DFT results

We ran r2SCAN+U on monoclinic KCuCrF₆ (P2₁/c, no. 14) and found that its electron density of states mass is 24 m_e, its effective density of conduction states at 300 K is 3e+21 per cm³, its distance to the next conduction band of its spin is 0.00 eV, its hole density of states mass is 17 m_e, its effective density of valence states at 300 K is 1.8e+21 per cm³ and its distance to the next valence band of its spin is 0.00 eV. We ran hybrid DFT (HSE06) on Ba2SrV2O8 (R-3m) and found that its theoretical least direct gap is 5.56 eV and its theoretical band gap with spin-orbit coupling is 5.37 eV. We ran DFT (r2SCAN) on tetragonal Sr₄Mg₃In (P4/mmm, no. 123) and found that its interband ε2 (0.5 eV) is 62, its interband ε2 (0.75 eV) is 23, its interband ε2 (1 eV) is 13, its interband ε2 (1.25 eV) is 13, its interband ε2 (1.5 eV) is 11 and its interband ε2 (2 eV) is 13. We ran r2SCAN+rVV10 on monoclinic Na₃TbTm₂Te₆ (C2/m, no. 12) and found that its electron density of states mass is 1.3 m_e, its effective density of conduction states at 300 K is 3.7e+19 per cm³, its distance to the next conduction band is 0.31 eV, its hole mass is 0.50 m_e, its hole density of states mass is 1.0 m_e and its effective density of valence states at 300 K is 2.7e+19 per cm³. We ran DFT (r2SCAN) on hexagonal Sc₃NiCu₂Zn₃ (P6̄2m, no. 189) and found that its mean Bader charge (Sc) is 1.55 e, its mean Bader charge (Ni) is -0.92 e, its mean Bader charge (Cu) is -1.27 e and its mean Bader charge (Zn) is -0.40 e. When monoclinic SrSnO₃ (strontium stannate) (P2₁/m, no. 11) is calculated with DFT (r2SCAN), the gap slope with pressure is 19.9 meV/GPa, the theoretical gap slope with log volume is -0.97 eV, the theoretical least direct gap slope with log volume is -1.24 eV and the hydrostatic bulk modulus is 48.8 GPa. When Rb3La2PrTe6 (C2/m) is calculated with r2SCAN+rVV10, the electron mass (along b) is 0.51 m_e, the electron mass (along a) is 0.52 m_e and the electron mass (normal to the ab plane) is 0.70 m_e. When triclinic C₁₄H₃₄N₄O₄ (P1̄, no. 2) is calculated with r2SCAN+SOC, the valence spin splitting is 0.00 meV, the valence spin splitting coefficient α is 0.00 eV Å, the conduction spin splitting is 0.00 meV and the conduction spin splitting coefficient α is 0.00 eV Å. We ran r2SCAN+U+rVV10 shifted to the HSE06 gap on tetragonal NaAgMnI₄ (I4̄, no. 82) and found that its refractive index at 589 nm (across c) is 2.01 and its refractive index at 589 nm (along c) is 2.00. When orthorhombic TlCuZrSe₃ (Cmcm, no. 63) is calculated with DFT (r2SCAN), the bulk modulus is 40 GPa. When TlCd3(CO3)4 (R32) is calculated with DFT (r2SCAN), the mean electron mass is 7.50 electron masses. When monoclinic Rh₃AuGe₄ (Pm, no. 6) is calculated with DFT (r2SCAN) (remark: metallic, and in good metals electrons carry most of the heat), the bulk over shear modulus is 2.19, the longitudinal sound speed is 4.90 km/s, the transverse sound speed is 2.61 km/s, the mean sound speed is 2.91 km/s, the Debye temperature is 345 K and the minimum lattice thermal conductivity is 0.89 W/(m K). We ran DFT (r2SCAN) on the 189Os Mössbauer spectrum of KOs2O6 (Fd-3m) and found that its isomer shift against a source of ¹⁸⁹Ir (Os) is -0.43 mm/s. When cubic Rh₂FeAl (Fm3̄m, no. 225) is calculated with r2SCAN+SOC, the orbital moments (spins along a, Rh) is 0.027 μB and the orbital moments (spins along a, Fe) is 0.055 μB. When CsNa2Be6(BO3)5 (C2) is calculated with DFT (r2SCAN), the quadrupole coupling size (Na) is 1.87 MHz and the highest NQR line (Na) is 1.02 MHz. When monoclinic CaMg₅Cl₁₂ (C2/m, no. 12) is calculated with r2SCAN+rVV10, the mean electron mass is 0.41 electron masses.